Computed values

Q: What does PBEsol+DMFT give for a W substitutional on Mn in cubic CoRuMnV (F-43m) (sublattice concentration 1/8)?
A: The largest screened d-shell local moment in the paramagnetic phase is 3.442 Bohr magnetons and the largest instantaneous d-shell moment m_inst is 3.630 Bohr magnetons.

Task: estimate the WC result for a Br substitutional on O (site 1 of 5) in triclinic CaGe2O5 (sublattice concentration 1/20) (remark: doubtful: it includes the strain energy of another functional's geometry).
Answer: substitutional energy 4.71 eV

Q: What does hybrid DFT (HSE06) give for the (11-20) surface of Zr2N2Te (P63/mmc) (7.3 Å film)?
A: The EA is 4.30 eV.

Q: What does HSE12s give for a tetragonal Cu8Co(001) slab (I4/mmm) (film thickness 3.6 Å) (remark: doubtful)?
A: The near-Fermi-level density of states (DOS, window half-width ≈ 0.2 eV) is 0.304 states/eV per atom.

Q: What does DFT (r2SCAN) give for an orthorhombic Al2Sr3Ge2(010) slab (Immm) (film thickness 9.6 Å)?
A: The nearest-neighbor distance averaged over all atoms is 2.830 Å, the slab thickness d between the centres of the outermost atoms is 7.699 Å and the shortest interatomic distance is 2.503 Å.

Task: estimate the DFT (r2SCAN) result for a Zn substitutional on Cu (next to 2 Cr and 10 Cu) in cubic Cu7Cr (Fm-3m) (sublattice concentration 1/28).
Answer: lattice parameter a 7.272 Å, mean dopant-site bond length (CN = 12) 2.587 Å and relative change in volume per atom 0.511 %

Q: What does hybrid DFT (HSE06) give for the (110) surface of CuAlGe (F-43m) (10.1 Å film)?
A: The near-Fermi-level density of states (DOS, window half-width ≈ 0.2 eV) is 0.275 states/eV per atom.

Task: estimate the HSE12s result for the (100) surface of Co4PtNi8 (C2/m) (11.7 Å film).
Answer: near-Fermi-level density of states (DOS, window half-width ≈ 0.2 eV) 0.209 states/eV per atom and spin polarisation in the vicinity of the Fermi level 18.27 %

Task: estimate the DFT (PBEsol) result for Mn substituting for Ru in B20 RuGe (P213) (1 in 16) (remark: doubtful: the moment doesn't fit the electron count, so bands are partly filled on this k-mesh).
Answer: net spin magnetisation per cell 2.868 Bohr magnetons and highest spin magnetic moment among all atomic sites 2.679 Bohr magnetons

Q: What does DFT (r2SCAN) give for a Mn substitutional on Ru in tetragonal RuNiBaGe2 (I-4m2) (sublattice concentration 1/5)?
A: The substitutional energy is 1.36 eV.

Task: estimate the HISS result for a Pt substitutional on Ni (site 2 of 5) in tetragonal Ni12CoRh3 (P4/mmm) (with 8.33% platinum).
Answer: near-Fermi-level density of states (DOS, window half-width ≈ 0.4 eV) 0.312 states/eV per atom, spin polarisation in the vicinity of the Fermi level -30.24 %, net spin magnetisation per cell 16.16 Bohr magnetons and highest spin magnetic moment among all atomic sites 1.996 Bohr magnetons

Task: estimate the DFT (PBEsol) result for neutral Cu in an interstitial position in rhombohedral Zn4Mg3S5Se2 (R3m) (42-atom cell, μi = μi(pure element)).
Answer: formation energy E_f 2.55 eV

Q: What does HSE12s+SOC give for tetragonal AlPt2Mg (P4/mmm)?
A: The calculated band gap Eg is 0.00 eV.

Q: What does DFT (PBEsol) give for a neutral Co monovacancy in tetragonal Al2CoHf (P4/mmm) (32-atom cell, μi = μi(pure element))?
A: The formation energy E_f is 0.93 eV.

Task: estimate the DFT (PBEsol) result for a monoclinic CuPbF4(010) slab (C2/m) (film thickness 8.6 Å).
Answer: EA 6.94 eV

Task: estimate the DFT (PBEsol) result for an orthorhombic Cu2Tl2GeTe4(110) slab (Fmm2) (film thickness 16.5 Å).
Answer: valence band maximum below the vacuum level 4.87 eV

Task: estimate the r²SCAN+D3(BJ) result for a neutral Ag antisite on the Au site (next to 6 Ag, 4 Au and 2 Ga) in monoclinic GaAg6Au5 (C2/m) (36-atom cell, μi = μi(pure element)).
Answer: formation energy E_f 0.03 eV

Q: What does PBEsol+D3(BJ) give for a hexagonal BiSrNa(10-10) slab (P-62m) (film thickness 14.4 Å)?
A: The valence band maximum below the vacuum level is 2.98 eV.

Task: estimate the DFT (r2SCAN) result for rhombohedral InAsSnS (R3m).
Answer: calculated band gap Eg 0.00 eV

Task: estimate the PET-OMAD-S (machine-learned potential) result for an orthorhombic Ga2CuAsSe2(010) slab (Cmc2_1) (film thickness 10.3 Å).
Answer: surface energy per unit area 0.32 J m⁻²

Task: estimate the hybrid DFT (HSE06) result for a La substitutional on Ca in rhombohedral MnCaC2O6 (R-3) (sublattice concentration 1/4).
Answer: calculated largest energy gap near the Fermi level 4.543 eV, calculated E_LUMO − E_HOMO 0.000 eV, net spin magnetisation per cell 19 Bohr magnetons and highest spin magnetic moment among all atomic sites 4.572 Bohr magnetons

Task: estimate the DFT (PBEsol) result for monoclinic V3S4 (C2/m) (remark: not the ground state).
Answer: near-Fermi-level density of states (DOS, window half-width ≈ 0.2 eV) 0.541 states/eV per atom, spin polarisation in the vicinity of the Fermi level 6.24 % and highest spin magnetic moment among all atomic sites 1.389 Bohr magnetons

Q: What does hybrid DFT (HSE06) give for triclinic TlHg2CsTe3Se (P1)?
A: The strong-absorption onset (α = 10 μm⁻¹) is 2.242 eV, the reflectance at 589 nm is 30.19 %, the index of refraction n for 589 nm light is 3.433, the extinction coefficient k at 589 nm is 0.143, the index of refraction n for 193 nm light is 1.739 and the extinction coefficient k at 193 nm is 1.494.

Task: estimate the r²SCAN+D3(BJ) result for the (001) surface of Ag2SeO4 (Fddd) (15.7 Å film).
Answer: EA 5.39 eV